Simulation summary

MACE-MPA-0 (machine-learned potential) run on ordered Co₂Hf₀.₅Zr₀.₅Si₂ (No. 65) finished: energy of formation = -0.79 eV/atom